Computed values

[GGA-PBEsol] monoclinic Al7 In1 N8 (Pm), silicon substituting for nitrogen (site 5 of 8), 1/16 substitution: calculated largest gap near EF = 0.516 eV, calculated ε(lowest unoccupied) − ε(highest occupied) = 0.000 eV
[HSE] monoclinic Al5 As4 Sb1 (Cm), silicon substituting for arsenic (site 2 of 2), 1/12 substitution: calculated largest gap near EF = 1.489 eV, calculated ε(lowest unoccupied) − ε(highest occupied) = 0.000 eV
[HSEsol] orthorhombic Ba1 Ni1 O2 (Cmcm), iridium substituting for nickel, with 12.5% iridium (remark: doubtful: a hybrid seldom loses a moment, so this one has probably kept a false state from its start): calculated largest gap near EF = 1.334 eV, calculated ε(lowest unoccupied) − ε(highest occupied) = 0.000 eV, total spin magnetic moment of the cell = 0.000 Bohr magnetons, maximum site-projected spin moment = 0.000 Bohr magnetons
[DD-PBE0] trigonal Mg1 S3 Sr2 (P-3m1): calculated largest gap near EF = 3.921 eV, calculated ε(lowest unoccupied) − ε(highest occupied) = 3.921 eV